crystal & case & theory & length of the breaking Mo–Br bond [Å] & MBO(Mo–Br) for the breaking bond & length of the breaking Si–H bond [Å] & MBO(Si–H) for the breaking bond & d(Mo–H) of the forming bond [Å] & Mayer bond order (MBO) of the Mo–H bond being formed \\
\hline
the transition state of the gas-phase ligand exchange MoH(O)2Br + SiH4 → MoH2(O)2 + SiH3Br & singlet path & ωB97X-D3(BJ) & 2.55 & 0.63 & 1.72 & 0.39 & 1.79 & 0.53 \\